DFT results

According to PBEsol, MnZn3Te2Se2 [Cmm2] (remark: not the ground state) has a shear sound speed (polycrystalline) of 1.925 km s⁻¹ and a Θ_D (elastic) of 217.8 K. At the SCAN0 level, BeCd2Se2Te [P3m1] shows a theoretical band-gap energy of 2.79 eV. According to mTASK, CdCr2VO6 [R3, No. 146] has a net magnetic moment μ of 0.70 μB per atom. According to LDA, Rb3Cl2Br [P-3m1, No. 164] (remark: doubtful) has a directional harmonic mean hole mass ⟨1/m_h*⟩⁻¹ of 1.994 m_0. At the PBEsol level, Ag2PdAl3 [P3m1] shows an average volume per atom of 15.8 Å³/atom. According to rev-vdW-DF2, Hf2MoS6 [R-3, No. 148] (pressurized to 2 GPa) has a net magnetic moment μ of 0.15 μB per atom. According to PET-OMAD-S (machine-learned potential), CuCdHgGaTe4 [I-4, No. 82] has a ΔE_f of -0.22 eV/atom. According to HSE12s, Cd2SnGeS6 [R3] (on the lattice of Zn2SnGeS6) has a theoretical minimum vertical band gap of 1.681 eV. At the MACE-MPA-0 (machine-learned potential) level, Sc8TeO3 [I4mm, No. 107] shows a C11 of 121.9 GPa, a C12 of 63.96 GPa, a C13 of 47.66 GPa, a C33 of 113.0 GPa and a C44 of -36.37 GPa. According to PBEsol, NaAgBaFeV2O8 [P3m1] (+2% biaxial strain in the (0001) plane) (remark: doubtful: a missing or small moment may come from starting with too little spin, or none) has a theoretical minimum vertical band gap of 0.886 eV. At the r2SCAN+rVV10 level, WNb3C2N2 [P3m1, No. 156] shows an average volume per atom of 11.0 Å³/atom. According to HSE06, KRbCd2Ir2Cl12 [C2, No. 5] (uniaxial [100] strain of +2%) has a theoretical minimum vertical band gap of 3.837 eV. According to r²SCAN, Co3NiAl2 [Cm, No. 8] (+1.6% (100) biaxial strain) has a longest center-to-vertex distance in the Ni coordination polyhedron of 2.711 Å and a relative change in the (100) interplanar spacing of -2.705 %. At the HSE06 level, rock-salt ZnS [Fm-3m] (-2.4% biaxial strain in the (001) plane, other dimensions held) (remark: doubtful) shows a theoretical band-gap energy of 0.61 eV. In experiments on unstrained ZnS (β, zincblende, F-43m), the band gap is 3.84 eV. According to PBEsol, Sr4BiBr5 [C2/m, No. 12] has an average electron effective mass of 0.29 m_0. At the r2SCAN+D4 level, Sr2CuO2I [R-3m] (-0.8% biaxial strain in the (0001) plane) shows a theoretical minimum vertical band gap of 2.892 eV. According to r2SCAN+rVV10, PdAuIn [I4mm, No. 107] (uniaxial [001] strain of -1.5%) has a DOS within ~0.2 eV of E_F of 0.340 states/eV per atom and an average Fermi velocity of 10.98 10⁵ m/s. At the rev-vdW-DF2 level, Zr5S6Te4 [P3m1] shows a ΔE_f of -1.38 eV/atom. At the PBEsol level, Co2Sn3 [C2/m, No. 12] shows a ΔE_f of 0.00 eV/atom. At the rev-vdW-DF2 level, FeTe3 [P2_1/m, No. 11] shows an average volume per atom of 24.7 Å³/atom. According to PET-OMat-S (machine-learned potential), ZrMnRh2 [P4/mmm, No. 123] has an average volume per atom of 15.9 Å³/atom. At the rev-vdW-DF2 level, NbMo3Se7Te [P3m1, No. 156] (+2% biaxial (0001) strain at constant perpendicular cell length) shows an E_strain of 9.931 meV atom⁻¹ and an average in-plane normal stress (+ tensile, − compressive) of 3.753 GPa. According to LDA (VWN), Sr2Y2O5 [P4/mmm, No. 123] has a theoretical band-gap energy of 2.00 eV. According to PBEsol, Pb4MgSe3Te2 [R-3m] has a ΔE_f of -0.57 eV/atom. At the PET-OMAD-S (machine-learned potential) level, HfV3Al2C2 [P3m1] shows a C44 of 125.2 GPa, a Poisson's ratio from the Hill-averaged bulk and shear moduli of 0.216, a v_L (polycrystal) of 6.729 km s⁻¹, a shear sound speed (polycrystalline) of 4.049 km s⁻¹ and a Θ_D (elastic) of 570.6 K. According to r²SCAN, Rb2MgCdF6 [Fm-3m, No. 225] has an average electron effective mass of 0.55 m_0. According to PET-MAD-S 1.6 (machine-learned potential), Mg3Pd4Ga2 [P-3m1, No. 164] has a C44 of 34.22 GPa, a Poisson's ratio from the Hill-averaged bulk and shear moduli of 0.362, a v_L (polycrystal) of 4.367 km s⁻¹, a shear sound speed (polycrystalline) of 2.033 km s⁻¹ and a Θ_D (elastic) of 274.2 K. At the sX-LDA level, Ag2GeSSe2 [Cmc2_1, No. 36] shows a theoretical minimum vertical band gap of 1.182 eV. At the evGW0@r2SCAN level, ZrSiS4 [I41/amd] (at 4 GPa) shows a theoretical band-gap energy of 2.80 eV. At the AM05 level, Ag3TeO3F3 [R3, No. 146] (remark: doubtful: the gap is so narrow that the bands may be crossed or inverted) shows a theoretical minimum vertical band gap of 0.032 eV. At the DD-PBE0 level, NaHCl2 [Pnnm] (+3% uniaxial strain along [010]) shows a theoretical band-gap energy of 8.78 eV. At the r²SCAN level, GeSi4C [Imm2, No. 44] shows a theoretical band-gap energy of 0.00 eV.